scalar-relativistic r²SCAN predicts that a single gas-phase pair of neutral B and Rb atoms (unrestricted formalism, lowest electronic state obtained) has a mean-square total spin ⟨S²⟩ at a distance of 0.125 Å of 6.00, a mean-square total spin ⟨S²⟩ at a distance of 0.15 Å of 6.00, a mean-square total spin ⟨S²⟩ at a distance of 0.2 Å of 6.00, a mean-square total spin ⟨S²⟩ at a distance of 0.25 Å of 6.00, a mean-square total spin ⟨S²⟩ at a distance of 0.3 Å of 2.01 and a mean-square total spin ⟨S²⟩ at a distance of 0.35 Å of 2.00.

r²SCAN+rVV10 on rescaled rev-vdW-DF2 geometries predicts that inward diffusion of H at the Cu(111) surface (the most weakly bound atom of an adsorbed layer of 15.8 H atoms/nm² (8 per cell), with the others left on the surface, from its most stable site up to 2.15 Å deep to that 2.15 to 4.3 Å deep) (remark: not checked against measurements; metastable, as a structure with another adatom moved lies lower; the saddle leads to a state with another adatom moved) has an overall barrier height excluding zero-point energy of 0.22 eV.

rev-vdW-DF2//r²SCAN+rVV10 gives SiMe3F adsorbed on Si(111), with one H on each top Si atom (adsorbed without dissociation, 0.87/nm²) (remark: not checked against measurements) an E$_{ads}$ (negative for stable adsorption) of -0.27 eV.

DD-PBE0 on HSE06 geometries predicts that Mg on Si's site next to interstitial H in 4H-SiC in P63mc (4H polytype, charge 0, spin 1/2, on the quasi-cubic site of Si, about C1 symmetry, nucleus: C with 3 Si at 1.82 to 1.84 Å and 1 Mg at 2.06 Å, 3.5 Å from the atom with the most spin) has a carbon-13 contact hyperfine coupling of 10.4 MHz, a dipolar ¹³C hyperfine coupling constant T (A∥ = a$_{iso}$ + 2T) of 13.4 MHz and an integrated spin magnetization in the atom's Voronoi volume of 0.129 electrons.

r²SCAN+rVV10 predicts that one CH4 molecule in vitreous Si$_4$O$_5$N$_2$ (static structure, most stable location in one simulation box, center-to-nearest-atom distance in undisturbed glass: 2.53 Å, shortest contact: H···O 2.20 Å) (remark: a learned potential made the glass) has a net charge of the molecule from Bader analysis of 0.00 e, a longest intramolecular bond length of 1.094 Å, a largest shift in position of a host atom of 0.22 Å and an energy cost of deforming the glass of 0.10 eV.

scalar-relativistic Hartree-Fock gives an isolated pair of neutral Cr and Cs atoms (lowest electronic state found, relative to the separate atoms) (remark: not checked against measurements) a pair potential V(r) at r = 2.2 Å of 3.510 eV, a pair potential V(r) at r = 2.4 Å of 2.182 eV, a pair potential V(r) at r = 2.6 Å of 1.412 eV, a pair potential V(r) at r = 2.8 Å of 0.920 eV and a pair potential V(r) at r = 3 Å of 0.585 eV.

r²SCAN+rVV10 gives a lone nickel (Ni) atom on free-standing pristine monolayer 1H-MoS$_2$, lattice stretched 4% in both in-plane directions (remark: not checked against measurements) an out-of-plane migration barrier through the layer from the landing site of 2.02 eV.

RPBE//rev-vdW-DF2 predicts that the reaction H2* → 2 H* on Mo(110) precovered with 2.3 PhEt per nm² (1.75 nm² cell, PhEt: ethylbenzene) (remark: it may split as it lands) has a reaction barrier measured from the adsorbed reactant of 0.02 eV.

harmonic transition-state theory on rev-vdW-DF2 predicts that (CH$_3$)$_3$CNH$_2$* decomposition to CH$_3$C(CH$_2$)(CH$_3$)NH$_2$* + H* over Ru(0001) in the presence of coadsorbed ethylcyclopentadienyl (EtCp) at 1.9 nm⁻² (surface cell area 1.59 nm²) (remark: this method missed its lab check on clean surfaces' barriers; may be too fast, as any rise to the separated fragments isn't counted) has a log10 of the forward rate coefficient in s⁻¹ at 200 °C of 6.4, a log10 of the forward rate coefficient in s⁻¹ at 300 °C of 7.4 and a log10 of the forward rate coefficient in s⁻¹ at 400 °C of 8.2.

transition-state theory on rev-vdW-DF2//r²SCAN+rVV10 gives butanethiol adsorbed on amorphous InGaZnO4 with 6.9 OH per nm² (1.16 nm² cell, gas at 10 Pa) (remark: not checked against measurements; one patch of a glass that a learned potential made; the slab has a lower form) a log10 of the equilibrium fractional coverage by the intact molecule at 250 °C, ignoring reactions of -6.6.

PBE0-D3(BJ)//ωB97X-D3(BJ) predicts that the gas-phase dissociative ionization e⁻ + Zr(NCO)(OMe)3 → Zr(NCO)(OMe)2⁺ + OCH3 + 2 e⁻ (remark: not checked against measurements) has a 0 K thermochemical limit for the reaction of 11.07 eV.

r2SCAN predicts that a Zn atom (bonded to 4 O; 3.44 Å from the defect) at an O vacancy holding one H (charge -1; as H on metal; the missing O was bonded to 4 Zn; nearest metals Zn at 1.9 Å, Zn at 2.1 Å, Zn at 2.1 Å, Zn at 2.8 Å and Zn at 3.0 Å) in amorphous In-Ga-Zn-O (In:Ga:Zn = 1:1:4) (remark: not checked against measurements; a learned potential made the glass; it may ionize in a larger cell; metals trap two of the electrons, and in HSE06 such forms are almost never as stable as charge +1; without the cell's charged background, about 0.2 eV higher per unit of positive charge; with the core hole its sign may differ) has an initial-state contribution to the Zn 1s binding energy shift from the average over Zn atoms in the defect-free film of -0.33 eV and a change in the atom's initial-state Zn 1s binding energy on introducing the defect of 0.02 eV.